Simulation summary

Task: estimate the GGA-PBEsol result for CoCu5Al (I4mm).
Answer: enthalpy of formation 0.02 eV/atom

Task: estimate the SevenNet-0+D3(BJ) (machine-learned potential) result for W2MoS2Se2Te2 (P3m1, trigonal) (-1.5% (0001) biaxial strain).
Answer: strain-induced change in total energy 6.698 meV per atom and average of the two in-plane principal stresses (tension taken as positive) -3.539 GPa